crystal  space group  case  functional  remark  result
cubic diamond (C)  -  complex formed by Mg at a substitutional site and Be at a substitutional site, ground-state configuration in each charge state  HSE06  -  ε(−/2−) − E_v 3.15 eV; pressure derivative of the (-1/-2) level position above the valence-band maximum 4 meV/GPa; ∂(E_CBM − ε(-1/-2))/∂P 2 meV/GPa
Al8SbAs7  F-43m  interstitial Au, an ordered alloy  HSE06  a lower state may be missing; spin-orbit coupling matters here, and is left out; less sure for a partly filled d or f shell; this method missed its lab check  ε(+/−) − E_v 1.32 eV; E_c − ε(+/−) 0.35 eV
wurtzite GaN  P63mc  complex formed by a Fe substitutional on Ga and a B substitutional on Ga, ground-state configuration in each charge state  DD-r2SCAN  not checked against measurements  ε(+/0) − E_v 0.49 eV; pressure derivative of the (+1/0) level position above the valence-band maximum -36 meV/GPa; ∂(E_CBM − ε(+1/0))/∂P 74 meV/GPa
HfZrO4  Pc  Ta substitutional on Hf, total spin moment of 0 μB in the -3 charge state and 1 μB in the -4 charge state  HISS  the host itself traps this carrier about as well; this method missed its lab check  ε(3−/4−) − E_v 6.16 eV; E_c − ε(3−/4−) 0.33 eV